Simulation summary

Formula & Symmetry & Theory & Theoretical energy band gap [eV] \\
\hline
NaIn5Te8 & I-4m2 & HSE06 & 0.8 \\